{"compound": "O_i near the a-Al2O3/a-In3GaZn2O8 interface", "system": "1.3 Å into the amorphous Al2O3 from interface 1, bonded to 2 O at charge +2, bonded to 3 Al at charge -2", "method": "HSE06", "remark": "one site in one model; shallow levels aren't counted; includes a wider rearrangement of the stack; the defect moves or rebonds away from this site; its depth differs with its charge", "thermodynamically stable charge state with EF at the valence band maximum of amorphous In3GaZn2O8 [e]": 1, "thermodynamically stable charge state for EF at the a-In3GaZn2O8 CBM [e]": -2}
{"compound": "O_i near the a-HfO2/a-In3GaZn2O8 interface", "system": "0.5 Å into the amorphous In3GaZn2O8 from interface 2, bonded to 1 Hf + 1 O + 2 Zn at charge 0, bonded to 2 Hf + 1 Zn at charge -2", "method": "r2SCAN", "remark": "one site in one model; shallow levels aren't counted; includes a wider rearrangement of the stack; the defect moves or rebonds away from this site", "thermodynamically stable charge state with EF at the valence band maximum of amorphous In3GaZn2O8 [e]": 0.00, "thermodynamically stable charge state for EF at the a-In3GaZn2O8 CBM [e]": -2}